First-principles data

Calculations on BaGdSb (space group I4/mmm) with r2SCAN meta-GGA yield a bulk modulus of 37 GPa.
With r2SCAN meta-GGA, we obtain for ordered Ge0.75Si0.25 (space group P-4m2, No. 115) a shear modulus of 60 GPa and a Young's modulus of 142 GPa.
Calculations on zinc gallate spinel with Meep, on r²SCAN with the gap of HSE06 yield a wire-grid extinction ratio at 365 nm of 0.0 dB and a wire-grid transmittance at 365 nm of 96 %.
With r²SCAN+rVV10, we obtain for BiAlSeCl4 (space group I-4) a shear modulus of 8 GPa and a Young's modulus of 21 GPa.
With HSE06 hybrid DFT, we obtain for Ba2VBr6 (space group P21/c) a theoretical band gap of 4.25 eV.
With r2SCAN meta-GGA, we obtain for Ta2ZrC3 (space group P-3m1, No. 164) a volume of 11.7 Å³/atom.
Calculations on tetragonal Nb5Ge3 with r2SCAN meta-GGA yield a formation energy of -0.54 eV/atom.
Calculations on InMg2CuS4 (space group I-42m, No. 121) with Boltzmann equation in r²SCAN yield a share of the lattice thermal conductivity that is tunnelling between modes at 300 K by the Boltzmann equation in r2SCAN of 2.15 %, a ratio of the best direction's lattice thermal conductivity to the worst's at 300 K by the Boltzmann equation in r2SCAN of 1.34, a lattice thermal conductivity in its worst direction at 300 K by the Boltzmann equation in r2SCAN of 6.73 W/(m K), a mean width of the phonons, as a share of their frequency, at 300 K by the Boltzmann equation in r2SCAN of 2.40 % and a mean lattice thermal conductivity in r2SCAN at 300 K of 8.24 W/(m K).
Calculations on In2AgAsSe2 (space group I-4m2, No. 119) (temperature: 300) with Boltzmann equation in PET-MAD, on a structure that the potential relaxed and DFT didn't (remark: without scattering by electrons) yield a mean lattice thermal conductivity at 300 K by the Boltzmann equation in a learned potential of 1.37 W/(m K), a lattice thermal conductivity in its best direction at 300 K by the Boltzmann equation in a learned potential of 1.64 W/(m K), a lattice thermal conductivity in its worst direction at 300 K by the Boltzmann equation in a learned potential of 0.83 W/(m K), a ratio of the best direction's lattice thermal conductivity to the worst's at 300 K by the Boltzmann equation in a learned potential of 1.97, a mean lattice thermal conductivity with one isotope of each element at 300 K by the Boltzmann equation in a learned potential of 1.38 W/(m K) and a lattice thermal conductivity along a at 300 K by the Boltzmann equation in a learned potential of 1.64 W/(m K).
With Boltzmann equation in r²SCAN, with H's mass set to 19, we obtain for BaHCl (barium hydride chloride) (space group P4/nmm, No. 129) (temperature: 300, mass of: H, mass: 19.0) a share of the lattice thermal conductivity that is tunnelling between modes at 300 K by the Boltzmann equation in r2SCAN, with one element's mass changed of 3.12 %, a share of the heat-carrying phonons' scattering that is by four-phonon collisions at 300 K by the Boltzmann equation in r2SCAN, with one element's mass changed of 7.9 %, a free path beyond which half of the heat is carried at 300 K by the Boltzmann equation in r2SCAN, with one element's mass changed of 14.3 nm, a lattice thermal conductivity along a at 300 K by the Boltzmann equation in r2SCAN, with one element's mass changed of 3.04 W/(m K), a lattice thermal conductivity along b at 300 K by the Boltzmann equation in r2SCAN, with one element's mass changed of 3.04 W/(m K) and a lattice thermal conductivity along c at 300 K by the Boltzmann equation in r2SCAN, with one element's mass changed of 1.97 W/(m K).
With r2SCAN meta-GGA, we obtain for AlGa2As3 (space group I-4m2, No. 119) a density of 4.75 g/cm³, an energy above competing phases of 3 meV/atom and a cohesive energy of 3.49 eV/atom.
With r2SCAN meta-GGA, we obtain for GaNi2Mg2 (space group C2/c, No. 15) a magnetic moment of 0.00 μB/atom.
Calculations on the (104) surface of Hf4MoIr3 (space group I4/mmm) with r2SCAN meta-GGA yield a work function of 3.77 eV.
Calculations on K3Ag3As2 (space group R-3m) with an optimally tuned hybrid (PBE-based, with a spin-orbit correction) yield a theoretical excess of the least direct gap over the band gap, by the optimally tuned hybrid of 0.00 eV.
Calculations on the (110) surface of Hf2GaSb3 (space group P-4m2) with r2SCAN meta-GGA yield a surface energy of 1.04 J/m2.
Calculations on Hf5ScSi4 (space group Amm2, No. 38) with phonons alone in r²SCAN, at 300 K yield a mean free path of electrons at 300 K in r2SCAN of 3.5 nm.
Calculations on the (31-2) surface of Ca4ZnO5 (space group C2/m) with r2SCAN meta-GGA yield a surface energy of 0.72 J/m2.
Calculations on AlPdSc (space group P-62m, No. 189) with r2SCAN meta-GGA yield a bulk modulus of 116 GPa.
Calculations on Sn3MgCa4 (space group I4/mcm, No. 140) with r2SCAN meta-GGA yield a shear modulus of 19 GPa and a Young's modulus of 50 GPa.
Calculations on SrCa3V4O12 (space group Pm) with r²SCAN+U+rVV10 yield a bulk modulus of 187 GPa.
With r²SCAN+U, we obtain for SrCu(SO3)2 (space group C2/c) a largest atomic moment of 0.72 μB, a magnetisation of 0.00 T and a lead of parallel spins over the best other order of -2 meV per magnetic atom.
Calculations on CaAs2O6 (space group P-31m, No. 162) with PBE0 yield a theoretical least direct gap of 6.91 eV, a theoretical band gap with spin-orbit coupling of 6.60 eV, a density of 4.60 g/cm³ and an energy above competing phases of -69 meV/atom.
With HSE06, on the structure from r²SCAN, we obtain for CuV2O6 (copper metavanadate) (space group P-1, No. 2) an electronic permittivity of 4.49.
With DD-RSH-CAM with spin-orbit coupling, we obtain for Ag3AsS4 (silver thioarsenate) (space group Pmn2_1, No. 31) a theoretical band gap of 1.96 eV.
With r²SCAN+U, we obtain for ScV2O6 (space group Cm) a volume of 11.2 Å³/atom.
With r2SCAN meta-GGA, we obtain for Nb2CaO4 (space group Pbcm, No. 57) a lattice thermal conductivity in its best direction at 300 K by the Boltzmann equation in r2SCAN of 34.39 W/(m K) and a share of the lattice thermal conductivity in r2SCAN at 300 K that is left in grains of 50 nm of 43.5 %.
With r2SCAN meta-GGA, we obtain for PdHfSi (space group Pnma, No. 62) a formation energy of -0.99 eV/atom.
Calculations on La8Ge5As (space group I-4) with r2SCAN meta-GGA yield a density of 6.27 g/cm³, an energy above competing phases of 6 meV/atom, a cohesive energy of 4.91 eV/atom and a states at Fermi level of 0.80 per eV per atom.
With r²SCAN's bands fitted to HSE06's (with spin-orbit coupling), we obtain for ordered Cd0.5Zn0.5Te (space group I-42d, No. 122) a band gap of the bands used, in HSE06 with spin-orbit coupling of 1.72 eV.
With r2SCAN meta-GGA, we obtain for the (102) surface of chalcopyrite ZnGeAs2 (space group I-42d) a surface energy of 0.74 J/m2.
With r2SCAN meta-GGA, we obtain for ordered AlSb0.5P0.5 (space group I-42d, No. 122) a lattice thermal conductivity in its best direction at 300 K by the Boltzmann equation in r2SCAN of 32.07 W/(m K).
With r²SCAN+D4, we obtain for CdAs2 (cadmium diarsenide) (space group I4_122, No. 98) a density of 5.81 g/cm³ and an energy above competing phases of -26 meV/atom. Measurements on it find a density of 5.88 g/cm³ (tetragonal).